Simulation summary

According to DFT (r2SCAN), V2O5 (Pnnm) has a magnetic moment of 0.0 μB/atom.
At the DFT (r2SCAN) level, BiNbO4 (No. 9) shows a calculated band gap of 3.4 eV. As measured, BiNbO4 (phase not stated) has a band gap of 3.5 eV.
According to DFT (r2SCAN), Mg3HgO2F4 (No. 12) has a shear modulus of 20 GPa and a Young's modulus of 54 GPa.
At the DFT (PBEsol) level, a neutral calcium-site vacancy in CaRh2Zn3 (No. 191) (calcium chemical potential at its upper limit) shows a formation energy of 3.5 eV.
At the DD-r2SCANH with spin-orbit coupling level, CaSnF6 (No. 225) shows an excess of the least direct gap over the band gap by DD-r2SCANH of 0.00 eV.
At the DFT (r2SCAN) level, a (100) slab of La12IrIn4 (No. 229) shows a surface energy of 0.8 J/m2.
According to r2SCAN+rVV10, Rb4NaCuO3 (C2/m) has a shear modulus of 9 GPa and a Young's modulus of 24 GPa.
At the DFT (r2SCAN) level, Nd4Si4O5N6 (No. 198) shows a volume of 14 Å³/atom.